When the reaction SiF4(g) → SiF3* + F* (dissociative adsorption; the two halves go to the two atoms of one dimer) at whichever two nearby dimer atoms give the lowest path (bare Si and bare Si) on clean Si(001) 2×1 (cell cross-section 2.36 nm² parallel to the surface) is calculated with transition-state theory on HSE06-D3(BJ)//r2SCAN+rVV10 (remark: r2SCAN+rVV10 missed its lab check on barriers), the log10(rate/s⁻¹) per free site from the gas at 1 Torr, 400 °C is 0.9, the log10(rate/s⁻¹) per free site from the gas at 1 Torr, 600 °C is 1.3, the log10(rate/s⁻¹) per free site from the gas at 1 Torr, 800 °C is 1.5, the log10(rate/s⁻¹) per free site from the gas at 1 Torr, 1000 °C is 1.7, the common logarithm of the rate constant in s⁻¹ for the adsorbed reactant to cross the barrier at 400 °C is 8.1 and the common logarithm of the rate constant in s⁻¹ for the adsorbed reactant to cross the barrier at 600 °C is 8.9.

We ran transition-state theory on rev-vdW-DF2//r2SCAN+rVV10 on the etch step (*Si)2(*SiH)GeH + Cl2(g) → (*Si)2GeHCl + *SiHCl (Cl2 breaking the Ge-Si dimer bond) on Si0.5Ge0.5(100)-(2×1), with one H on each dimer atom (at a site where one Ge atom starts bonded to H at 1.54, Si at 2.40, Si at 2.41, Si at 2.44 Å, 1.22 nm² cell) (remark: r2SCAN+rVV10 missed its lab check on barriers; a lower path may exist; one random arrangement of the alloy) and found that its log10(rate/s⁻¹) per free site, from the gas at 1 Torr and 25 °C is 3.6, its log10(rate/s⁻¹) per free site, from the gas at 1 Torr and 250 °C is 3.3, its log10(rate/s⁻¹) per free site, from the gas at 1 Torr and 600 °C is 3.3, its lg(k/s⁻¹) at 25 °C, reactant already adsorbed is 9.4, its lg(k/s⁻¹) at 250 °C, reactant already adsorbed is 10.7 and its lg(k/s⁻¹) at 600 °C, reactant already adsorbed is 11.4.

We ran transition-state theory on HSE06-D3(BJ)//r2SCAN+rVV10 with a CCSD(T) cluster correction on the etch step (*O)2SiF2 + HCl(g) → (*O)SiClF2 + *OH (HCl breaking the Si-O back bond; once the site has reacted with 1 HF) on (101) face of low cristobalite (SiO2) bearing 4.9 F atoms per nm² (computational cell spanning 1.63 nm² in the surface plane) (remark: r2SCAN+rVV10 missed its lab check on barriers) and found that its log10(r/s⁻¹) for barrier crossing per vacant site from the gas at 1 Torr and 25 °C is -23.3, its log10(r/s⁻¹) for barrier crossing per vacant site from the gas at 1 Torr and 250 °C is -12.4, its log10(r/s⁻¹) for barrier crossing per vacant site from the gas at 1 Torr and 600 °C is -6.4, its log10 of the rate constant in s⁻¹ for passage from the adsorbed state through the TS at 25 °C is -17.4 and its log10 of the rate constant in s⁻¹ for passage from the adsorbed state through the TS at 250 °C is -5.4.

When the reaction N-H* + ZrCl4 → N-ZrCl3* + HCl (first ligand exchange) on (0001) surface of β-Si3N4 covered by 6.0 NH2 and 6.0 NH per nm² (cell cross-section 1.50 nm² parallel to the surface) is calculated with transition-state theory on RPBE//r2SCAN+rVV10 (remark: r2SCAN+rVV10 missed its lab check on barriers; a higher saddle may lie on the way; the products lie above the transition state), the log10(rate/s⁻¹) per free site from the gas at 1 Torr, 300 °C is -9.0 and the log10(rate/s⁻¹) per free site from the gas at 1 Torr, 400 °C is -7.5.

When the etch step (*Ge)GeF3 + HF(g) → *GeH + GeF4(g) (HF breaking the last Ge-Ge back bond; once the site has reacted with 2 HF) on H-Ge(100) surface (2×1, 1 H on each dimer atom) (computational cell spanning 1.28 nm² in the surface plane) is calculated with transition-state theory on rev-vdW-DF2//r2SCAN+rVV10 (remark: r2SCAN+rVV10 missed its lab check on barriers; a lower path may exist), the log10(r/s⁻¹) for barrier crossing per vacant site from the gas at 1 Torr and 25 °C is -23.1, the log10(r/s⁻¹) for barrier crossing per vacant site from the gas at 1 Torr and 250 °C is -12.0, the log10(r/s⁻¹) for barrier crossing per vacant site from the gas at 1 Torr and 600 °C is -6.0, the log10 of the rate constant in s⁻¹ for passage from the adsorbed state through the TS at 25 °C is -19.2, the log10 of the rate constant in s⁻¹ for passage from the adsorbed state through the TS at 250 °C is -5.7 and the log10 of the rate constant in s⁻¹ for passage from the adsorbed state through the TS at 600 °C is 1.5.

We ran transition-state theory on RPBE//r2SCAN+rVV10 on the reaction C2H2(g) → C2H2* (addition to dangling bonds; one C atom bonds to the bare site) at a bare Si atom at a step's edge on H-covered 4H-SiC(000-1) with bilayer steps, apart from the reacting sites (co-adsorbed H on an adjacent Si, slab supercell with 2.62 nm² surface area per side) (remark: r2SCAN+rVV10 missed its lab check on barriers; a lower path may exist) and found that its log10(rate/s⁻¹) per free site from the gas at 1 Torr, 1100 °C is 3.1, its log10(rate/s⁻¹) per free site from the gas at 1 Torr, 1350 °C is 3.3 and its log10(rate/s⁻¹) per free site from the gas at 1 Torr, 1600 °C is 3.5.